Mn3FeAl4 (P4/mmm, tetragonal), (1 0 4) facet | RPBE (remark: on (104), next to Al and Mn) | dissociative adsorption barrier of gas-phase N2 (RPBE): 1.36 eV | activation barrier Ea for N2(ads) dissociation calculated with the RPBE functional: 1.61 eV | DFT-RPBE transition state energy for dissociative chemisorption of N2: 1.36 eV | E_ads(dissociated N2, adjacent fragments, RPBE): -0.27 eV
full-Heusler Fe2TiSi, (1 1 0) facet | r2SCAN+rVV10 | depth of the conduction band minimum below the vacuum level in semilocal DFT: 3.72 eV | ionisation energy I at the semilocal level: 4.52 eV
La4RhSi5O18 (P1) | DFT (r2SCAN) | shear modulus G: 34 GPa | modulus of elasticity: 89 GPa
ZnBeGe2N4 (Pc, monoclinic) | hybrid DFT (HSE06) | computed bandgap: 4.02 eV
cubic antiperovskite Mg3SbN | the study of doping limits (r2SCAN, against HSE06's band edges) | n-type Fermi-level pinning position below the conduction band edge: -0.421 eV | p-type doping limit above the VBM: -0.32 eV
Ca8CrNb7O24(O2)4 (P1, triclinic) | DFT (r2SCAN) | cell volume per atom: 13.9 Å^3/atom
DyPd4P3 (P4/mmm, tetragonal), (1 0 2) facet | DFT (r2SCAN) | r2SCAN E_ads(CH4, molecular): -0.24 eV
Ti3P-type Ta3Si, (1 1 0) facet | DFT-PBEsol | E_vac − EF: 3.86 eV